Computed values

Compound  Symmetry  Case  Functional  Remark  Change of the net moment by a vacancy [μB]
tetragonal Cu3SbTe4  I-42m, No. 121  neutral vacant antimony site  r2SCAN+rVV10  -  0.00
trigonal CaIr2O6  P-31m, No. 162  neutral vacant oxygen site  DFT-r2SCAN  -  2
ilmenite-type MnTiO3  -  neutral vacant oxygen site  DFT-r2SCAN  -  0.00
orthorhombic NiSeO4  Cmcm, No. 63  neutral vacant nickel site  r2SCAN+U  -  0.25
cubic HfAu2Zn  Fm-3m, No. 225  neutral vacant zinc site  DFT-r2SCAN  -  0.00
rhombohedral CdAlAsSe  R3m, No. 160  neutral vacant selenium site  DFT (LDA)  -  0.00
MgZrO3  R3c  neutral Zr vacancy  DFT-r2SCAN  -  0.00
monoclinic Cu2MgIn2S5  Cm, No. 8  neutral vacant copper site  DFT-r2SCAN  -  0.04
monoclinic La4Zn2N  C2/m, No. 12  neutral vacant nitrogen site  DFT-r2SCAN  -  0.00
NiSn(BO3)2  R-3  neutral O vacancy  r2SCAN+U  -  0.00
ZnGa2GeN4  Pmn21  neutral N vacancy  DFT-r2SCAN  -  1
Pt3Ge2  Pnma  neutral Pt vacancy  DFT-r2SCAN  -  0.00
zeta-Nb2O5  -  neutral vacant oxygen site  DFT-r2SCAN  -  0.54
tetragonal Al2BiAs  I-42d, No. 122  neutral vacant aluminum site  r2SCAN+rVV10  -  0.00
orthorhombic Sb(BF4)F4  Cmcm, No. 63  neutral vacant boron site  r2SCAN+rVV10  -  1
orthorhombic Mg2Ag5Al  Pbam, No. 55  neutral vacant magnesium site  DFT-r2SCAN  -  0.00
PdV2O6  C2/c  neutral O vacancy  r2SCAN+U  -  0.00
L12 MnPt3  -  neutral vacant manganese site  DFT-r2SCAN  -  -5.17
orthorhombic Pd3Cu3Ga2  Pmmm, No. 47  neutral vacant gallium site  DFT-r2SCAN  -  0.00
monoclinic NdAsO4  P2_1/c, No. 14  neutral vacant oxygen site  DFT-r2SCAN  4f moments left out  0.00
Pb2Bi2S5  Pnma  neutral S vacancy  r2SCAN+rVV10  -  0.00
orthorhombic VIr2Al8  Immm, No. 71  neutral vacant vanadium site  DFT-r2SCAN  -  0.00
orthorhombic Y5Co5Ga  Cmcm, No. 63  neutral vacant yttrium site  DFT-r2SCAN  -  0.01
tetragonal ZnBe3Se4  I-42m, No. 121  neutral vacant selenium site  DFT-r2SCAN  -  0.00
In2SeS  Pmn21  neutral Se vacancy  r2SCAN+rVV10  -  0.00
CuB2O4  I-42d  neutral O vacancy  DFT-r2SCAN  -  -0.96
rhombohedral HgCd2O3  R-3m, No. 166  neutral vacant oxygen site  DFT-r2SCAN  -  0.00
Bi2Sn2Te5  P-3m1  neutral Te vacancy  r2SCAN+rVV10  -  0.00
orthorhombic K2PdS2  Immm, No. 71  neutral vacant palladium site  r2SCAN+rVV10  -  0.00
trigonal Ga2SiTe  P-3m1, No. 164  neutral vacant tellurium site  r2SCAN+rVV10  -  0.00
monoclinic Ga2Al3O8  C2/m, No. 12  neutral vacant oxygen site  DFT-PBEsol  -  -2.13
tetragonal HgAl2Te4  I-4, No. 82  neutral vacant aluminum site  r2SCAN+rVV10  -  1